[HSE06@PBE] GaS, 2D sheet: electron affinity χ = 3.44 eV
[MACE-MPA-0 (machine-learned potential)] HfZrTaO6 (P-3m1), P-3m1 order with 33% unlike pairs: E_form = -3.24 eV atom⁻¹
[WC] HfN (P63/mmc): density of states within about 0.2 eV of the Fermi energy = 0.392 states/eV per atom, mean magnitude of the group velocity on the Fermi surface = 4.896 10⁵ m/s
[DFT (PBEsol)] TiNbCN (R3m): calculated energy gap = 0.00 eV
[DFT-LDA] PtAgCuAl (Pmmm), at 9 GPa: density of states within about 0.2 eV of the Fermi energy = 0.366 states/eV per atom
[SevenNet-l3i5 (machine-learned potential)] MnFeNi6 (P4/mmm): Voigt–Reuss–Hill shear modulus = 77.85 GPa, Young's modulus E in the Hill approximation = 203.7 GPa, c11 = 312.4 GPa, c12 = 79.26 GPa, c13 = 145.5 GPa, c33 = 228.9 GPa
[r2SCAN meta-GGA] macedonite (PbTiO3): hole conductivity effective mass (directional harmonic mean) = 0.495 mₑ
[DFT (PBE)] Cu3Au-type MnNi3, -1% uniaxial strain along [111]: net magnetization = 1.20 μB per atom; vs experiment: unstrained MnNi3 (Cu3Au type (L1_2), Pm-3m): saturation moment per atom 1.02 μB